Calculations on Sr2Ir [C2/m] with HSE06 hybrid DFT yield a bulk modulus of 27 GPa.
With SevenNet-l3i5 (machine-learned potential), we obtain for Fe5B2Ga [I4/mcm] a bulk modulus of 144 GPa.
Calculations on ordered Cd0.5Zn0.5Se0.25Te0.75 [Fmm2] with PET-OMAD-S (machine-learned potential) yield a bulk modulus of 46 GPa.
Calculations on Hf6Al2C [Fm-3m] with SevenNet-0 (machine-learned potential) yield a bulk modulus of 112 GPa.
With EAM (force field), we obtain for MoPd7Pt [Imm2] a bulk modulus of 175 GPa.
Calculations on LiNbRuSi [F-43m] with DFT-LDA yield a bulk modulus of 202 GPa.
Calculations on TaSn2S6 [R-3] with rVV10 yield a bulk modulus of 37 GPa.
Calculations on ordered CdTe0.75S0.25 [Pm-3m] with PET-OMat-S (machine-learned potential) yield a bulk modulus of 49 GPa.
With MACE-MPA-0 (machine-learned potential), we obtain for Ni5Ag2Sb [I4/mmm] a bulk modulus of 140 GPa.
Calculations on Sr2AuCuP2 [P-6m2] with HISS yield a bulk modulus of 71 GPa.
With MACE-MPA-0 (machine-learned potential), we obtain for Nb3Co [P4/mmm] a bulk modulus of 198 GPa.
Calculations on Sr3Mg2Ag2P4 [P-3m1] with r2SCAN meta-GGA yield a bulk modulus of 61 GPa.
Calculations on Sc2AsSe [Pmmn] with DFT (PBEsol) yield a bulk modulus of 90 GPa.
Calculations on Co2PtCu [Pmmm] with EAM (force field) yield a bulk modulus of 176 GPa.
With HISS, we obtain for NbCoNi [Cmcm] a bulk modulus of 250 GPa.
Calculations on Ta2FeIr2NiZn2 [P-4m2] with PET-OMat-S (machine-learned potential) yield a bulk modulus of 216 GPa.